Computed values

DFT (PBE) predicts that ordered GaSb<sub>0.5</sub>As<sub>0.5</sub> [P-4m2] (superlattice, 3/3 stacking) has a density of 5.211 g/cm³, a mean distance to the nearest neighbour of 2.581 Å, a lattice constant a of 4.236 Å, a lattice constant c of 17.91 Å, a mean distance from As to its 4 nearest neighbours of 2.532 Å and a mean distance from Sb to its 4 nearest neighbours of 2.653 Å.